{"formula": "α-cristobalite SiO2(101) surface with 4.9 single silanol groups per nm²", "case": "band of the antisymmetric deformation of CH3 bonded to Si (6 modes per cell) at the reacting site before the step O-SiMe3* + SiH2(NEt2)2 → O-SiH2(NEt2)* + SiMe3(NEt2) (earlier: SiMe3(NMe2) binds at O-H and loses NMe2 as HNMe2), supercell cross-section 1.6 nm²", "xc": "PBEsol", "remark": "such values missed their lab check in r2SCAN+rVV10", "harmonic wavenumber (intensity-weighted mean) [cm-1]": 1388}